{"compound": "InWAs3", "space_group": "R-3c", "system": "lattice fixed to that of LaWAs3", "method": "PBE", "computed VBM–CBM gap [eV]": 0.0}
{"compound": "NaLiNb2O6", "space_group": "R3", "system": "at 6 GPa", "method": "r2SCAN", "computed VBM–CBM gap [eV]": 3.6}
{"compound": "TaNbC2", "space_group": "R-3m", "system": "+1.5% uniaxial strain along [0001]", "method": "PW91", "computed VBM–CBM gap [eV]": 0.0}
{"compound": "SnGeC14", "space_group": "P-4m2", "system": "+1% biaxial strain in the (001) plane", "method": "LDA", "computed VBM–CBM gap [eV]": 1.9}